Computed values

Rb2ReCl6 (111) (Fm-3m, no. 225), film 17.2 angstroms in thickness by r²SCAN (remark: not the ground state) -> CBM depth below vacuum 3.94 eV
In3PSb2 (Cm), (010) surface, 6.7 Å film by r²SCAN -> CBM depth below vacuum 4.35 eV
scheelite-type YVO4 (101), film 4.6 angstroms in thickness by AM05 -> CBM depth below vacuum 3.16 eV
Cs2CuAuCl6 (100) (I4/mmm, no. 139), film 10.7 angstroms in thickness by HSE -> CBM depth below vacuum 4.84 eV
vacancy-ordered double perovskite Rb2PdBr6 (110), film 3.6 angstroms in thickness by HSE -> CBM depth below vacuum 4.88 eV
RbNaHg2Br6 (R-3), (11-20) surface, 10.7 Å film by LDA -> CBM depth below vacuum 4.36 eV
La2SnI2 (P-3m1, no. 164), two-dimensional structure, 3-layer by LDA -> CBM depth below vacuum 4.67 eV
InGa3TeSe3 (Cm, no. 8), two-dimensional structure, 1L by r²SCAN+D4 (remark: doubtful) -> CBM depth below vacuum 4.00 eV